Computed values

crystal; symmetry; case; method; volume [Å³/atom]
triclinic rhodium tantalum molybdenum oxide (RhTaMoO7); P1; spin-unpolarized; r2SCAN+rVV10; 11.2
Sr6Ge; Cmmm; -; r²SCAN; 51.5
Sc3BSe6; P-3; -; r2SCAN+rVV10; 23.3
rhombohedral NaO6ReSi; R-3; -; r²SCAN; 15.9
tetragonal lutetium aluminum oxide (LuAl3O6); P42/nmc; -; r²SCAN; 9.2
hexagonal intermetallic MoCrRh6; P-6m2; -; r²SCAN; 13.8
orthorhombic magnesium oxide (Mg3O2); Immm; -; r²SCAN; 11.7
Cd3BeTe4; Pmn21; -; HSE06; 31.5